First-principles data

At the r²SCAN+rVV10 level, the reaction Si-H + HF → Si-F + H2 of one molecule with one Si-H bond in hydrogenated amorphous silicon carbonitride (SiCN:H) with 39% H (modelled as Si36N22C28H54) (at one 1.47 Å bond picked as typical, with the attacked Si bonded to 1 H and 3 N, and the leaving H to 1 Si, at the transition state) (remark: the glass is a bond-switching model) shows a Bader charge of the attacked Si of 3.04 e, a Bader charge of the leaving H of -0.50 e, a Bader charge of the molecule's F of -0.77 e and a Bader charge of the transferred H of 0.46 e.